Calculated properties

crystal & system & method & remark & result \\
\hline
Ge(100)-2×1 covered by SH and H (one each per dimer), same-side SH arrangement along the dimer row & reaction S-H* + AlMe3 → S-AlMe2* + CH4 (first ligand exchange), lateral cell area of 1.28 nm² & ωB97M-V//r2SCAN+rVV10 & r2SCAN+rVV10 missed its lab check on barriers & activation barrier (from the adsorbed state) 0.75 eV; transition-state energy (relative to the separated reactants) -0.07 eV; reverse barrier (from the adsorbed products) 2.12 eV; overall barrier (largest rise from any state to a later one, desorption included) 0.75 eV \\
α-quartz SiO2(10-10) with 7.6 vicinal silanols per nm² & etch step (*O)2Si(OH)2 + H2O(g) → (*O)Si(OH)3 + *OH (H2O breaking the Si-O back bond, with a neighbouring group of the surface as the proton's relay; once the site has reacted with 1 H2O), 1.31 nm² slab model & HSE06-D3(BJ)//r2SCAN+rVV10 & r2SCAN+rVV10 missed its lab check on barriers; a higher saddle may lie on the way & activation barrier (from the adsorbed state) 1.79 eV; transition-state energy (relative to the separated reactants) 1.14 eV; reverse barrier 1.05 eV \\
NH2/NH-terminated β-Si3N4(0001) (6.0 NH2/nm², 6.0 NH/nm²) & etch step (*N)2(*NH)Si(CF3) + HF(g) + H2O(g) → (*N)2SiF(CF3) + *NH2 + H2O(g) (HF breaking the Si-N back bond (to *NH), with H2O as the proton's relay), 1.50 nm² slab model & rev-vdW-DF2//r2SCAN+rVV10 & r2SCAN+rVV10 missed its lab check on barriers; a lower path may exist; a proton is already shared or passed in the adsorbed state; the path runs on past a lower adduct & activation barrier (from the adsorbed state) 2.30 eV; overall barrier (largest rise from any state to a later one, desorption included) 2.63 eV \\
otherwise H-covered Si(001)-2×1 & reaction C3H7* → H* + C3H6(g) (β-hydride elimination; the group's β H atom goes to the Si atom that bore the alkyl) at the two atoms of one dimer (Si-C3H7 and Si-H), 2.36 nm² cell & HSE06-D3(BJ)//r2SCAN+rVV10 & not checked against measurements & activation barrier 3.31 eV; reverse barrier (from the adsorbed products) 1.85 eV \\
β-ZrF4(100) with one added ZrF4 unit & ligand transfer F* + Si(CH3)4 → CH3* + SiF(CH3)3, which hands CH3 to the added Zr atom (originally bonded to 6 F), 1.54 nm² cell & r2SCAN+rVV10 & this method missed its lab check on barriers; a lower path may exist & activation barrier (from the adsorbed state) 1.53 eV; transition-state energy (relative to the separated reactants) 1.07 eV; reverse barrier (from the adsorbed products) 1.20 eV; overall barrier (largest rise from any state to a later one, desorption included) 1.53 eV \\
diamond (110) (H-terminated apart from the reacting site) & reaction H(g) + CH3* → CH2* + H2(g) (abstraction by a radical) at a surface C atom, neighbouring C capped by H, 1.07 nm² simulation cell & RPBE//r2SCAN+rVV10 & r2SCAN+rVV10 missed its lab check on barriers & activation barrier (from the adsorbed state) 0.06 eV; transition-state energy (relative to the separated reactants) 0.10 eV; reverse barrier (from the adsorbed products) 0.70 eV; overall barrier (largest rise from any state to a later one, desorption included) 0.10 eV \\
AlN(0001) with F:Al(top) = 3:4 & etch step *AlF + HF(g) → *AlF-F + H (on 1 N) (HF splitting its H-F bond), at a site with one Al that starts bonded to F at 1.67, N at 1.91, N at 1.93 and N at 1.93 Å, 1.00 nm² cell & rev-vdW-DF2//r2SCAN+rVV10 & not checked against measurements; a higher saddle may lie on the way; the polar slab has an unscreened field; the saddle covers only a later part of the step & activation barrier (from the adsorbed state) 1.15 eV; transition-state energy (relative to the separated reactants) -0.15 eV \\
dimerized Si0.5Ge0.5(100)-(2×1) with all dimer atoms singly capped by fluorine & etch step (*Si)SiF3 + *Ge-F → *Si-*Ge + SiF4(g), where the two that stay were already bonded before the step (SiF4 leaving, with a neighbour's F; once the site has reacted with 2 F2), before its 2.33 Å bond breaks, the reacting Si has bonded neighbors F at 1.56, 1.58, 1.60 Å and Si at 2.33 Å, simulation cell area 1.22 nm² & r2SCAN+rVV10 & this method missed its lab check on barriers; one random arrangement of the alloy & activation barrier 0.98 eV \\
otherwise clean GaSb(110) & reaction Al(CH3)2* → AlCH3* + CH3* (decomposition of an adsorbed fragment; the group's CH3 moves to a surface Ga atom that is bonded to its site, and its Al atom bonds to a surface Ga atom that is bonded to its site) at two bonded surface atoms (Ga-CH3 and Sb-Al(CH3)2), 1.58 nm² cell & ωB97M-V//r2SCAN+rVV10 & r2SCAN+rVV10 missed its lab check on barriers; the surface rearranged as it relaxed & activation barrier (largest rise from a minimum to a saddle) 0.63 eV; reverse barrier 0.03 eV \\
bare anatase TiO2(101) & etch step F2(g) → F (on 1 O) + F (on 1 Ti) (F2 breaking its F-F bond), 1.16 nm² cell & rev-vdW-DF2//r2SCAN+rVV10 & not checked against measurements & activation barrier (from the adsorbed state) 0.00 eV; transition-state energy (relative to the separated reactants) -0.22 eV; reverse barrier 1.75 eV; overall barrier (largest rise from any state to a later one) 0.00 eV \\
amorphous TiSi2O6 & reaction Si-O + NH3 → Si-NH2 + H-O of one molecule with one Si-O bond, mean over 3 typical bonds & rev-vdW-DF2 on r2SCAN+rVV10 geometries & barely checked against measurements; a learned potential made the glass; probably about 0.2 eV too low, to judge by coupled cluster on molecules; the search is unsure in glasses with a metal; at some sites the attacked bond doesn't fully break; includes the molecule's move from another atom, where it may react more easily & activation barrier (from the molecule's lowest state beside the bond) 2.26 eV \\
Ru(0001) with 1.0 I per nm² on its terrace & etch step *RuI + *I → RuI2(g) (the Ru is an adatom, and takes I from the terrace), 1.01 nm² cell & rev-vdW-DF2//r2SCAN+rVV10 & not checked against measurements; its electronic state is in doubt; the initial surface has a lower form & activation barrier 0.10 eV \\
m-HfO2(-111), clean surface & ligand transfer O* + SiF4 → O-SiF3* + F*, which hands F to a top Hf atom (originally bonded to 6 O), A = 1.31 nm² per surface cell & ωB97M-V//r2SCAN+rVV10 & not checked against measurements; a higher saddle may lie on the way; the saddle covers only a later part of the step & activation barrier (from the adsorbed state) 0.13 eV; transition-state energy (relative to the separated reactants) -2.00 eV \\
amorphous Al2SiO5 & reaction Si-O + HCl → Si-Cl + H-O of one molecule with one Si-O bond, at the bond with the lowest transition state found & r2SCAN+rVV10 & barely checked against measurements; a learned potential made the glass; probably about 0.2 eV too low, to judge by coupled cluster on molecules; the search is unsure in glasses with a metal; the molecule may have easier ways to react; the attacked bond doesn't fully break & activation barrier (from the molecule's lowest state beside the bond) 0.60 eV \\
adsorbate-free GaAs(110) & reaction H2O(g) → OH* + H* (dissociative adsorption; OH goes to the Ga atom and H to the As atom) at two top atoms that face each other across a trough (bare Ga and bare As), lateral cell area of 1.35 nm² & HSE06-D3(BJ)//r2SCAN+rVV10 & r2SCAN+rVV10 missed its lab check on barriers & activation barrier (from the adsorbed state) 1.04 eV; transition-state energy (relative to the separated reactants) 0.12 eV; reverse barrier 0.24 eV \\
hydroxylated α-Al2O3(0001), with 15.3 bridging OH per nm² & reaction O-InMe2* + H2O → O-InMe(OH)* + CH4 (co-reactant's ligand exchange; following O-H* + InMe3 → O-InMe2* + CH4; the grafted In is bonded to one O and one OH of the surface), 1.37 nm² cell & r2SCAN+rVV10 & this method missed its lab check on barriers & activation barrier (from the adsorbed state) 1.00 eV; transition-state energy (relative to the separated reactants) 0.21 eV; reverse barrier (from the adsorbed products) 1.24 eV \\